Simulation summary

formula & space group & system & theory & remark & result \\
\hline
orthorhombic GaInAsSb & Pmm2 & - & DFT (LDA) & - & density of states within about 0.4 eV of the Fermi level 0.072 states/eV per atom; highest zone-centre vibration of the computed cell 230.9 cm⁻¹ \\
GeAs2 & C2/m & - & DFT-r2SCAN & - & density of states within about 0.4 eV of the Fermi level 0.406 states/eV per atom; energy of mixing from Ge and As in the R-3m structure -35.83 meV/atom \\
tetragonal Pt$_{3}$Fe & P4/mmm & Ir incorporated on the Pt sublattice (site 2 of 2), substitution level 1/24 & DFT-r2SCAN & - & density of states within about 0.4 eV of the Fermi level 0.716 states/eV per atom; spin polarisation near the Fermi level 2.75 %; net spin moment of the cell 0.384 μB; largest spin moment on one atom 3.623 μB \\
orthorhombic dicalcium cuprate & Immm & Br incorporated on the O sublattice (next to 1 Cu), substitution level 1/15 & DFT-r2SCAN & - & density of states within about 0.4 eV of the Fermi level 0.176 states/eV per atom \\
TaNb5C6 & P-3m1 & S substituting for C (site 3 of 3), 1 in 24 & HISS & - & density of states within about 0.4 eV of the Fermi level 0.241 states/eV per atom \\
orthorhombic Zr$_{3}$Hf$_{3}$Sc$_{2}$N$_{8}$ & Fmmm & - & DFT-PBEsol & - & density of states within about 0.4 eV of the Fermi level 0.289 states/eV per atom; energy of mixing from ScZr3N4 and ScHf3N4 in the Pm-3m structure -1.464 meV/atom \\
tetragonal IrNbSr & P4/nmm & - & DFT-PBEsol & - & density of states within about 0.4 eV of the Fermi level 0.806 states/eV per atom \\
tetragonal Lu$_{2}$SeS & P4/mmm & - & SOGGA & - & density of states within about 0.4 eV of the Fermi level 0.397 states/eV per atom; energy of mixing from LuS and LuSe in the Fm-3m structure 29.50 meV/atom \\
tetragonal Ga$_{2}$RhRu & P4/mmm & neutral Rh vacancy defect, 32-site supercell & DFT-PBEsol & - & density of states within about 0.4 eV of the Fermi level 0.461 states/eV per atom \\
Hf6VCN6 & I4/mmm & - & MS-B86bl & - & density of states within about 0.4 eV of the Fermi level 0.365 states/eV per atom \\
trigonal Cu$_{2}$AuY$_{3}$Mg$_{3}$ & P31m & - & DFT-HSE06 & - & density of states within about 0.4 eV of the Fermi level 0.712 states/eV per atom \\
tetragonal SnCu$_{2}$Au$_{2}$Sb & I4mm & - & SCAN+rVV10 & - & density of states within about 0.4 eV of the Fermi level 0.318 states/eV per atom \\
tetragonal Ir$_{2}$Nb$_{2}$Mg & P4/mbm & - & DFT-HSE06 & - & density of states within about 0.4 eV of the Fermi level 0.457 states/eV per atom \\
Au6CuInSn8 & P-3m1 & - & DFT-r2SCAN & doubtful & density of states within about 0.4 eV of the Fermi level 0.327 states/eV per atom \\
tetragonal Au$_{2}$Y & I4/mmm & In incorporated on the Au sublattice, substitution level 1/18 & DFT-HSE06 & - & density of states within about 0.4 eV of the Fermi level 0.281 states/eV per atom \\
hexagonal SnAuZr$_{4}$C$_{2}$ & P$\bar{6}$m2 & neutral C self-interstitial, 32-site supercell & r2SCAN+SOC & - & density of states within about 0.4 eV of the Fermi level 0.419 states/eV per atom \\